First-principles data

[TPSS] W₇Ta (space group No. 123): formation energy = -0.05 eV atom⁻¹
[DFT (r2SCAN)] CoNi2 (space group Cmcm): formation energy = -0.01 eV atom⁻¹
[DFT (LDA)] ZnLaGeI (space group No. 166) (remark: doubtful: it includes the strain energy of another functional's geometry): formation energy = -0.97 eV atom⁻¹
[DFT-PBEsol] In3GaP3Sb (space group Amm2): formation energy = -0.18 eV atom⁻¹
[r²SCAN+rVV10] Ru₂ScSb₂ (space group No. 139) (remark: doubtful: it includes the strain energy of another functional's geometry): formation energy = -0.25 eV atom⁻¹
[hybrid DFT (HSE06)] Ir₃MoNb₄ (space group No. 139) (remark: doubtful: it includes the strain energy of another functional's geometry): formation energy = -0.36 eV atom⁻¹
[DFT (r2SCAN)] HfBa₂Se₄ (space group No. 139): formation energy = -2.04 eV atom⁻¹
[DFT-PBEsol] TiMnSb₂ (space group No. 164): formation energy = -0.24 eV atom⁻¹
[SG4] In₃CuSb₂Te₂ (space group No. 115): formation energy = -0.09 eV atom⁻¹
[DFT (r2SCAN)] Mo₃Ta₂ (space group No. 12): formation energy = -0.11 eV atom⁻¹
[DFT (LDA)] GaCr₂VB₄ (space group No. 47) (remark: doubtful: it includes the strain energy of another functional's geometry): formation energy = -0.56 eV atom⁻¹
[DFT-PBEsol] Al₃Ru₆Y₂B (space group No. 187): formation energy = -0.28 eV atom⁻¹
[PET-MAD-S 1.6 (machine-learned potential)] La4CuAg5 (space group Amm2): formation energy = -0.26 eV atom⁻¹
[PBE+U] Mn₂LuK₃O₇ (space group No. 194): formation energy = -2.21 eV atom⁻¹
[DFT (r2SCAN)] Cu₄Pt₅Mo (space group No. 123): formation energy = -0.21 eV atom⁻¹
[DFT (r2SCAN)] Ni₅Pt₆Pd (space group No. 71): formation energy = -0.12 eV atom⁻¹
[MACE-MPA-0 (machine-learned potential)] Zn₄KP₃ (space group No. 166): formation energy = -0.31 eV atom⁻¹
[DFT-PBEsol] Ga₂ZnBa (space group No. 63): formation energy = -0.38 eV atom⁻¹
[hybrid DFT (HSE06)] TiZr₃Sb₂As₂ (space group No. 164), ordering with P3m1 symmetry, 5% of pairs unlike (remark: doubtful: it includes the strain energy of another functional's geometry): formation energy = -1.08 eV atom⁻¹
[hybrid DFT (HSE06)] Ni₂La₃O₇ (space group No. 139) (remark: doubtful: it includes the strain energy of another functional's geometry): formation energy = -2.67 eV atom⁻¹
[PET-OMat-S (machine-learned potential)] Sc5PBi4 (space group Immm): formation energy = -0.77 eV atom⁻¹
[BEEF-vdW] ScBi2Te4 (space group R-3m) (remark: doubtful: it includes the strain energy of another functional's geometry): formation energy = -0.44 eV atom⁻¹
[DFT-PBEsol] VHf₈ (space group No. 139): formation energy = 0.16 eV atom⁻¹
[r²SCAN+rVV10] Co₇Ta₂ (space group No. 12) (remark: doubtful: it includes the strain energy of another functional's geometry): formation energy = -0.11 eV atom⁻¹